First-principles data

compound  case  functional  remark  Bader charge of the reacting C atom at the transition state [e]  Bader charge of the reacting H atom at the transition state [e]
clean ruthenium (0001) surface  reaction Hhfac → C5HF6O2* + H* (by C-H scission; Hhfac = hexafluoroacetylacetone (enol)), 1.01 nm² cell  r2SCAN+rVV10  -  -0.27  -0.02
bare Cu(111)  reaction HfCp(OMe)3 → C8H13HfO3* + H* (by C-H scission; HfCp(OMe)3 = (cyclopentadienyl)trimethoxohafnium), 0.88 nm² cell  r2SCAN+rVV10  crowded by its periodic images  -0.39  -0.11
hydroxylated (101) surface of α-cristobalite SiO2, 4.9 OH nm⁻², all single silanols  reaction O-AlMe(OiPr)* + O3 → O-AlMe(OCMe2-OOOH)* (oxidant's insertion; following O-H* + AlMe2(OiPr) → O-AlMe(OiPr)* + CH4; the grafted Al is bonded to one O and one OH of the surface), 1.63 nm² cell  r2SCAN+rVV10  the saddle covers only part of the step  0.51  0.29
clean tungsten (110) surface  reaction Ru(EtCp)2 → C14H17Ru* + H* (by C-H scission; Ru(EtCp)2 = bis(ethylcyclopentadienyl)ruthenium) at a full inhibitor layer of pyridine (bound by pyridine → C5H4N* + ½ H2; 4.7 per nm²), less one molecule per cell,, 1.48 nm² cell  r2SCAN+rVV10  the inhibitors move aside, over an unknown barrier  -0.26  -0.16